Compound	Space group	Case	Theory	Remark	Theoretical E_gap [eV]	experiment
PbCdI₄	P3m1	biaxially strained by +3.6% in the (0001) plane	HSEsol	doubtful: the step to a band edge, which was taken from another method's bands, may not hold here	2.8	-
Cd₂Sn₂S₃Te	Pmmm	-	LAK	-	0.0	-
Ta2O5	Pmmn	+2.4% biaxial strain in the (001) plane	HSE06@PBE	-	3.9	unstrained Ta2O5 (phase not stated): band gap = 3.9 eV
HgZn₄S₃Se₂	Cm	-	HSE06@PBE	-	1.1	-
Al5P2As3	R3m	-	HSE06	-	2.1	-
InP	-	biaxially strained by +1% in the (001) plane	GW (G0W0@PBEsol)	-	1.1	unstrained InP (zinc blende, F-43m): band gap = 1.34 eV (300 K)
TaWN₂	P3m1	biaxially strained by +0.8% in the (0001) plane	r²SCAN+rVV10	-	0.0	-
CuPt-ordered InGaP₂	-	-3.6% equibiaxial strain in (101̄0), other strain components zero	PBE+D3	-	0.7	unstrained InGaP2 (R3m): band gap = 1.8 eV (spontaneously ordered sample, approximate value)
ScAlN₂	P4/mmm	-	GW (G0W0@PBE)	-	1.8	-
Li₂HOI	Pnma	-	B3LYP	-	5.9	-
Y₂GaN₃	Cm	-	GGA-PBE	-	1.7	-
NaLiCl2	P4/mmm	-	GW (G0W0@PBE)	-	8.2	-
rock-salt YSb	-	-	LAK	-	0.0	-
Pb₂HfSnO₆	Pmm2	biaxially strained by -2% in the (010) plane	HSE06@PBE	-	4.0	-
In₄Se₃S	R3m	P = 1 GPa	PBE+D3(BJ)	-	0.2	-
TiO₂	P4₂/nmc	-	HSE06	-	4.1	TiO2 (TiO2(B)): band gap = 3.0 eV (n-type)
Cd₃HgS₄	P4̄3m	-	HSE06@PBE	-	1.6	-
Al₂Au	I4/mcm	biaxially strained by +2.25% in the (110) plane	GGA-PBEsol	-	0.0	unstrained Al2Au (Fm-3m): band gap = 0 eV (a metal, no gap)
HfZr3O8	P2	-	HSE06	-	6.1	-
NaLiIr₂O₄	P2/m	biaxially strained by +2.4% in the (010) plane	WC	-	1.1	-
HfZr₂N₃	C2/m	[100], [010] shear strain component = +2.25%	GGA-PBEsol	-	0.0	-
HfZr₄TiN₆	Cm	-3.6% equibiaxial strain in (100), other strain components zero	GGA-PBEsol	-	0.0	-
Ca₂SbTaO₆	I4/m	-	r²SCAN	-	1.6	-
Ge₃Si	P3m1	-	r²SCAN	-	0.5	-